Calculated properties

* AlH(acac) adsorbed on Al-terminated θ-CuAl2(001), acac: acetylacetonate: optB88-vdW//rev-vdW-DF2 (remark: the same calculation in rev-vdW-DF2 missed its lab check; the surface itself rearranges) formation energy (against Al(s), CH4(g), H2O(g) and H2(g)) 1.70 eV
* bare tungsten(110), reaction MoO2Cl2 → MoO2Cl* + Cl* at a full inhibitor layer of bis(dimethylamino)dimethylsilane (bound by SiMe2(NMe2)2 → SiC4H12N* + C2H6N*; 1.3 per nm²), less one molecule per cell,, 1.48 nm² cell, gas at 10 Pa: transition-state theory on optB88-vdW//r2SCAN+rVV10 (remark: not checked against measurements; an upper limit; with estimated vibrations) log10 of the reaction probability per collision (400 °C) 0.0
* gaseous MoH(CO)3, name: tricarbonylhydridomolybdenum: ωB97X-D3(BJ) Mo-H distance 1.771 Å, shortest Mo-C distance (center to ligand) 1.922 Å, longest Mo-C distance (center to ligand) 1.980 Å, smallest C-Mo-C angle 83 degrees, largest C-Mo-C angle 92 degrees, smallest C-Mo-H angle 80 degrees
* hexagonal ZnO (P63mc) with Sc substituting for 6.25% of the Zn atoms (2.6×10²¹ cm⁻³), periodic array of neutral dopants, at the undoped r2SCAN lattice: DFT-r2SCAN (remark: not checked against measurements) change from spin-orbit coupling in the Fermi level's depth in the band (undoped host with as many electrons in rigid bands) 0.000 eV
* methylated amorphous SiO2 (a model of SiOCH), with 2.8 Si-CH3 and 1.4 OH per nm², pyrrole adsorbed, 1.45 nm² cell: transition-state theory on ωB97M-V//r2SCAN+rVV10 (remark: not checked against measurements; one patch of a glass that a learned potential made; the slab may have a lower form) Arrhenius activation energy of molecular desorption (250 °C) 0.60 eV, log10 of the rate constant of molecular desorption in s⁻¹ (150 °C) 9.0, log10 of the rate constant of molecular desorption in s⁻¹ (250 °C) 10.4, log10 of the rate constant of molecular desorption in s⁻¹ (350 °C) 11.3, log10 of the rate constant of molecular desorption in s⁻¹ (450 °C) 11.9
* (La, Sc) co-doped Ruddlesden-Popper Sr3Ti2O7 (2 La on Sr sites and 2 Sc on Ti sites per 2 formula units), lowest arrangement found, stress-free, space group P-1, the ideal Ruddlesden-Popper cell's axes a ≤ b, single domain at 0 K and fixed strain: r2SCAN+rVV10 with PBEsol's Born charges and ε∞ (remark: this method missed its lab check) permittivity between fields of ±1 MV/cm (along a) 57.9, polarization induced by 1 MV/cm (along a) 5.04 μC/cm², energy density stored at 1 MV/cm (along a) 2.27 J/cm³
* bare ruthenium(0001), reaction MoO2Cl2 → MoO2Cl* + Cl* at a full inhibitor layer of butylphosphonic acid (bound by BuPO3H2 → PC4H10O3* + ½ H2; 5.7 per nm²), 1.57 nm² cell, gas at 10 Pa: transition-state theory on rev-vdW-DF2//r2SCAN+rVV10 (remark: not checked against measurements; an inhibitor lifts off the surface, over an unknown barrier; includes a rearrangement of the surface; the adsorbed precursor is ionized, so this holds only at about one per cell; the inhibitors move aside, over an unknown barrier; the product can fall back, so it assumes a further step that takes 1 s; the reference layer relaxed to a lower form; the top may be a constrained point on the way into the layer; with estimated vibrations) log10 of the net rate per site in s⁻¹, ignoring competing reactions (250 °C) -11.6, log10 of the net rate per site in s⁻¹, ignoring competing reactions (400 °C) -12.0, log10 of the net rate per site in s⁻¹, ignoring competing reactions (550 °C) -12.3
* formation of SiCl* and an adsorbed hydrogen atom from SiHCl* on silicon-terminated C49-type TiSi2(021) (Miller indices for a < c < b): RPBE//rev-vdW-DF2 activation barrier from the adsorbed reactant 0.31 eV
* amorphous phase of In-Ga-Zn-O with 2:1:1 cation stoichiometry, O atom (neighbours In at 2.07 Å (which has 5 O), In at 2.15 Å (6 O), In at 2.17 Å (5 O)), defect-free, quenched sample 2, 1 eV broadening, energy scale calibrated to ZnO's measured peak: r2SCAN with half a core hole (remark: such values missed their lab check; a learned potential made the glass) onset of the O K-edge absorption (where the cross-section reaches 0.25 Mb) 530.99 eV, centroid of the O K-edge absorption (over 528 to 548 eV) 538.22 eV, peak energy of the O K-edge absorption (1st of 3 peaks) 533.5 eV, peak energy of the O K-edge absorption (2nd of 3 peaks) 538.5 eV, peak energy of the O K-edge absorption (3rd of 3 peaks) 543.3 eV
* amorphous GeSe2: r2SCAN+rVV10 (remark: a learned potential made the glass) density 4.15 g/cm³
* clean (111) surface of iridium, C atom (in CH3Al; bonded to 3 H and Al) of reacted AlHMe2 (split into CH3Al (on Ir), H (on Ir) and CH3 (on Ir)), coverage 0.98 per nm²: RPBE ΔSCF on r2SCAN+rVV10 geometries (remark: its lab check passed, but had no case like this; other products may be lower) core-level C 1s binding energy (from the Fermi level, calibrated to one measured line) 283.34 eV
* Al-doped Σ13 (510)[001] symmetric tilt GB in fcc Cu, 1.02 solute atoms per nm²: RPBE (remark: the same calculation in r2SCAN missed its lab check) segregation energy from its most stable site in bulk Cu (negative if bound) (most stable site) -0.08 eV
* formation of CuCl⁻ and neutral CuCl by DEA to gaseous [CuCl]2: PBE0-D3(BJ)//ωB97X-D3(BJ) (remark: not checked against measurements) thermochemical threshold energy at 0 K 0.80 eV
* BF3 adsorbed on the hydroxylated (-111) surface of monoclinic HfO2 carrying 2.3 terminal OH, 2.3 bridging OH and 2.3 H2O per nm², coverage 0.76 per nm², intact: r2SCAN+rVV10 (remark: a bond of the surface opens) shortest bond from adsorbate F to surface Hf 2.20 Å, shortest bond from adsorbate B to surface O 1.40 Å, shortest hydrogen bond (O-H···F, from the surface's H to the acceptor) 1.57 Å, largest change in B-F bond length on adsorption 0.204 Å
* polar orthorhombic (Pca21) HfO2 with Y on 12.5% of the cation sites, Ce on 6.25% of the cation sites and compensating vacancies on 3.12% of the O sites, stress-free, one quasi-random Hf26Y4Ce2O62 cell: DFT-HSE06 (remark: not checked against measurements; the polar phase is strongly distorted) Hill bulk modulus 205 GPa, Hill shear modulus 81 GPa
* isolated neutral Si–In atom pair, lowest electronic state found, relative to the separate atoms: scalar-relativistic PBE0 (remark: not checked against measurements) interaction energy (0.6 Å apart) 744.5 eV, interaction energy (0.7 Å apart) 460.3 eV, interaction energy (0.8 Å apart) 284.2 eV, interaction energy (0.9 Å apart) 174.3 eV, interaction energy (1 Å apart) 108.9 eV, interaction energy (1.1 Å apart) 69.88 eV
* CuAu-I Ga0.5Al0.5As, Cr_Ga center, an ordered alloy: DD-RSH-CAM (remark: may be too deep; this method missed its lab check on levels) zero phonon line (electron capture at charge 0) 1.41 eV, relaxation energy (electron capture at charge 0) 0.17 eV, mean phonon energy (electron capture at charge 0) 30 meV, lower bound on the Huang Rhys factor (electron capture at charge 0) 5.5, classical barrier to nonradiative capture (electron capture at charge 0) 2.36 eV, emission peak if radiative (electron capture at charge 0) 1.25 eV
* a-InGaZnO4 (low density, 5.53 g/cc), O atom (bonded to 1 Ga and 2 Zn at 1.83 to 1.91 Å), defect-free, quenched sample 7: LAK on r2SCAN geometries (remark: such values missed their lab check; a learned potential made the glass) quadrupole coupling C_Q of ¹⁷O 5.01 MHz
* O vacancy near the interface of SiO2 on Si3N4, 5.1 Å into the amorphous SiO2 from interface 1, at a site bonded to 2 Si: TASK (remark: one site in one model; a metastable level in HSE06; includes a wider rearrangement of the stack; the same calculation in HSE06 missed its lab check) transition level above valence band of amorphous Si3N4 (+1/0) 0.79 eV
* isolated neutral Mo–Ba atom pair, lowest electronic state found, classical scattering by the repulsive part of the potential, by centre-of-mass energy: scalar-relativistic CCSD(T) (remark: not checked against measurements; less sure, as one determinant describes the pair poorly) momentum-transfer cross section (at 100 eV) 5.53 Å², momentum-transfer cross section (at 300 eV) 3.57 Å², momentum-transfer cross section (at 1000 eV) 1.97 Å², momentum-transfer cross section (at 3000 eV) 1.06 Å²
* WSi2 (I4/mmm), Ni on W's site: RPBE + defect scattering theory (remark: not checked against measurements; only the initial slope, as a whole at.% may add far less) residual resistivity in the dilute limit (averaged over directions) 71.7 μΩ cm per at.%
* r-TiO2 (rutile phase), (110) film clamped to the lattice of RhO2, space group Cmm2, the ideal rutile cell's axes a ≤ b: DFT-PBEsol (remark: not checked against measurements; undoped rutile TiO2 comes out much too soft) mean polar displacement of Ti along a 0.000 Å, mean polar displacement of Ti along b 0.000 Å, mean polar displacement of Ti along c 0.158 Å
* gas-phase reaction MoCpEt(CO)3 + NH3 → MoCp(NH2)(CO)3 + C2H6: ωB97M(2)//PBE0-D3(BJ) (remark: not checked against measurements; the barrier from the reactants' complex may be much higher) activation enthalpy at 298 K (one step, from separated reactants) 235.9 kJ/mol
* orthorhombic NiSi (Pnma), Cu_Si center: PBEsol on r2SCAN geometries (remark: not checked against measurements) solution energy (against bulk Cu and bulk Si) 1.28 eV
* hexagonal SiC (P6_3mc), one Te atom in place of Si at a (4,4) stacking fault (quadruple Shockley type) on the (0001) plane, 4H polytype, Zhdanov numbers counted towards the Si face, charge 0: r2SCAN (VASP) Bader charge of Te (on the site nearest the fault plane) 1.2 e, shortest Te-C distance (on the site nearest the fault plane) 2.085 Å, displacement of Te off its site (on the site nearest the fault plane) 0.35 Å, Bader charge of Te (far from the fault) 1.1 e, shortest Te-C distance (far from the fault) 2.095 Å, displacement of Te off its site (far from the fault) 0.36 Å
* wurtzite AlN co-doped with Mg (16.7% of cation sites) and Ti (16.7% of cation sites), stress-free, one quasi-random Al32Mg8Ti8N48 cell: DFT (LDA) (remark: the same calculation in r2SCAN+rVV10 missed its lab check) electromechanical coupling kt² 14.4 %
* gas-phase reaction Sn(tBu)(NMe2)3 + HF → Sn(tBu)F(NMe2)2 + HNMe2: ωB97M(2)//PBE0-D3(BJ) (remark: not checked against measurements; the reactants first form a complex; the barrier from the reactants' complex may be much higher) activation enthalpy at 298 K (one step, from separated reactants) -60.3 kJ/mol
* rhombohedral InGaZnO4 (R3m) with Sb substituting for 11.1% of the In (1.4×10²¹ dopants per cm³), crystal with Ga and Zn in separate layers, periodic array of neutral dopants, at the undoped r2SCAN lattice, no spin-orbit coupling: HSE06 on r2SCAN geometries (remark: not checked against measurements; the conduction band edge is ill-defined) shift on doping of the lowest level into which the conduction band edge splits -1.284 eV, spectral weight of the lowest level into which the conduction band edge splits 43 %, shift on doping of the second-lowest level into which the conduction band edge splits 0.665 eV, spectral weight of the second-lowest level into which the conduction band edge splits 56 %
* w-AlN(0001) parallel-plate capacitor (CoSi2(110) plates, shorted, V = 0), 8 cation planes thick, fluorite-type CoSi2 strained to fit the film, abrupt single-domain model: LDA on r2SCAN+rVV10 geometries (remark: the same calculation in r2SCAN+rVV10 missed its lab check; includes any change in the interface's bonding) change in the electron barrier on polarization switching (pointing away from the electrode minus toward it) -1.00 eV
* entrance-channel complex of the gas-phase AlH(CH3)2 + NH2 → AlH(CH2)(CH3) + NH3 abstraction, doublet: ωB97X-D3(BJ) C-H distance (bond that the reaction breaks) 1.10 Å, C-H Mayer bond order (bond that the reaction breaks) 0.94, N-H distance (bond that the reaction forms) 3.31 Å, N-H Mayer bond order (bond that the reaction forms) 0.00
* amorphous phase of In-Ga-Zn-O with 3:1:2 cation stoichiometry, Zn atom (bonded to 4 O at 1.91 to 2.05 Å), defect-free, quenched sample 4: HSE06 on r2SCAN geometries (remark: such values missed their lab check; a learned potential made the glass) quadrupole coupling C_Q of ⁶⁷Zn -18.8 MHz
* diamond cubic Si (Fd-3m), Se on Si's site, charge +1, 1 unpaired electron, no free-carrier scattering: r2SCAN + T-matrix and Boltzmann transport (remark: this method missed its lab check on dopants that give free carriers; leaves out scattering by the defect's spin or reorientation) lattice thermal conductivity at 300 K (1e17 defects/cm³) 164 W/(m K), lattice thermal conductivity at 300 K (1e18 defects/cm³) 159 W/(m K), lattice thermal conductivity at 300 K (1e19 defects/cm³) 131 W/(m K), lattice thermal conductivity at 300 K (1e20 defects/cm³) 71.9 W/(m K)